Cu2InAlS2Se2 (space group C2), neutral Cu vacancy (site 1 of 2), 32-atom cell, from the pure elements
functional: DFT (PBEsol)
formation energy: 0.6 eV

MoV5 (space group P-3m1), neutral vacancy on the molybdenum sublattice, supercell of 36 atoms, under vanadium-rich conditions
functional: DFT (LDA)
remark: doubtful: it includes the strain energy of another functional's geometry
formation energy: 3.7 eV

MnO6V2Zr (space group R3), neutral antisite manganese on the zirconium sublattice, 40-atom cell, chemical potentials of the pure elements
functional: DFT (r2SCAN)
formation energy: 4.0 eV

CMoN2Nb2 (space group P3m1), neutral vacancy on the molybdenum sublattice, 24-atom cell, chemical potentials of the pure elements
functional: optB88-vdW
remark: doubtful: it includes the strain energy of another functional's geometry
formation energy: 5.1 eV

Ba5Sn2Bi (space group I4/mcm), neutral Bi vacancy, 32-atom cell, from the pure elements
functional: optPBE-vdW
remark: doubtful: it includes the strain energy of another functional's geometry
formation energy: 3.3 eV

KInH (space group R-3m), neutral In vacancy, 24-atom cell, from the pure elements
functional: MACE-MPA-0 (machine-learned potential)
formation energy: 1.0 eV

CaIn2Pd4Sn (space group R-3m), neutral antisite indium on the palladium sublattice (14-fold site), 32-atom cell, chemical potentials of the pure elements
functional: SevenNet-0 (machine-learned potential)
formation energy: 1.1 eV

CuIn2Sn2 (space group C2/c), neutral vacancy on the copper sublattice, 30-atom cell, chemical potentials of the pure elements
functional: DFT (PBEsol)
formation energy: 0.4 eV

ZrNb3V8 (space group P3m1), neutral Nb vacancy (next to 4 Nb and 12 V), 36-atom cell, from the pure elements
functional: PET-OMat-S (machine-learned potential)
formation energy: 4.7 eV

Al4AsIn3Sb6 (space group R3m), neutral copper interstitial, 42-atom cell, chemical potentials of the pure elements
functional: DFT (PBEsol)
remark: doubtful: it relaxed to a cell whose proportions differ from the given one's by over 8%
formation energy: 1.4 eV

CdO (space group P63mc), neutral native oxygen interstitial, supercell of 32 atoms, under oxygen-rich conditions
functional: r2SCAN+D3(BJ)
remark: doubtful: it includes the strain energy of another functional's geometry
formation energy: 1.4 eV

Al2NP (space group Pmn21), neutral antisite phosphorus on the aluminum sublattice (4-fold site), 32-atom cell, chemical potentials of the pure elements
functional: SevenNet-l3i5 (machine-learned potential)
formation energy: 1.5 eV

W3MoSeTe7 (space group P3m1), neutral Se-on-W antisite (site 1 of 3), 36-atom cell, from the pure elements
functional: OFR2
remark: doubtful: it includes the strain energy of another functional's geometry
formation energy: 2.8 eV

Ga4Se3S (space group Pmn21), neutral Ga vacancy (site 4 of 4), 32-atom cell, from the pure elements
functional: PBEsol+D3(BJ)
remark: doubtful: it includes the strain energy of another functional's geometry
formation energy: 2.6 eV

In3Ga2Al3As8 (space group Cm), neutral Al vacancy (site 3 of 3), 48-atom cell, from the pure elements
functional: SCAN+rVV10
remark: doubtful: it includes the strain energy of another functional's geometry
formation energy: 3.4 eV

Rb3AlF6 (space group I4/m), neutral Cu interstitial, 30-atom cell, from the pure elements
functional: DFT (PBEsol)
formation energy: 4.6 eV

In3GaSb4 (space group I-42m), neutral In vacancy (site 2 of 2), 40-atom cell, from the pure elements
functional: DFT (LDA)
remark: doubtful: it includes the strain energy of another functional's geometry
formation energy: 2.5 eV

InNi5Te (space group P4/mmm), neutral vacancy on the indium sublattice, 28-atom cell, chemical potentials of the pure elements
functional: r2SCAN+SOC
remark: doubtful: it includes the strain energy of another functional's geometry
formation energy: 2.6 eV

Hf4IrZn3 (space group Pmmm), neutral antisite iridium on the hafnium sublattice (next to 8 Zn), 32-atom cell, chemical potentials of the pure elements
functional: DFT (PBEsol)
formation energy: 0.8 eV

Ba2MnAs2O8 (space group P-1), neutral O vacancy (site 2 of 4), 26-atom cell, from the pure elements
functional: vdW-DF-cx
remark: doubtful: it includes the strain energy of another functional's geometry
formation energy: 1.9 eV

AlCaGa2Pd4 (space group R-3m), neutral vacancy on the palladium sublattice (14-fold site), 32-atom cell, chemical potentials of the pure elements
functional: r2SCAN+rVV10+SOC
formation energy: 1.7 eV

Cd3Mg2Se2Te3 (space group Imm2), neutral vacancy on the tellurium sublattice (next to 4 Mg), 30-atom cell, chemical potentials of the pure elements
functional: r2SCAN+D3(BJ)
remark: doubtful: it includes the strain energy of another functional's geometry
formation energy: 4.1 eV

AlGa4In2Sb7 (space group Imm2), neutral antisite antimony on the indium sublattice, 28-atom cell, chemical potentials of the pure elements
functional: r2SCAN+D4
remark: doubtful: it includes the strain energy of another functional's geometry
formation energy: 1.7 eV

Pt5S2Se3Te5 (space group P3m1), neutral Te vacancy (site 1 of 5), 60-atom cell, from the pure elements
functional: rVV10
formation energy: 1.9 eV